First-principles data

According to vdW-DF2, a (10-10)-oriented hexagonal Sr2Au3Al6 surface in P-62m (6.9-Å-thick slab) (remark: doubtful) has a density of states within about 0.2 eV of the Fermi level of 0.587 states/eV per atom. At the MS-B86bl level, a (11-20)-oriented rhombohedral CrIr2Pd surface in R-3m (8.0-Å-thick slab) shows a density of states within about 0.2 eV of the Fermi level of 0.942 states/eV per atom.